With r²SCAN+rVV10, we obtain for KLiBi2S4 (#63) an incompressibility of 47 GPa. With r²SCAN+rVV10, we obtain for CoHF3 (#14) an incompressibility of 53 GPa. With r²SCAN+rVV10, we obtain for LuCoIn4Sn (P4/mmm) an incompressibility of 74 GPa. Calculations on CaNiAl4 (Cmcm) with DFT (r2SCAN) yield an incompressibility of 81 GPa. Calculations on Sr6MnO8 (#225) with DFT (r2SCAN) yield an incompressibility of 98 GPa. Calculations on NiZnBi (#216) with DFT (r2SCAN) yield an incompressibility of 94 GPa. With DFT (r2SCAN), we obtain for TaAu (#123) an incompressibility of 213 GPa. Calculations on Tl4SiS4 (#9) with DFT (r2SCAN) yield an incompressibility of 17 GPa.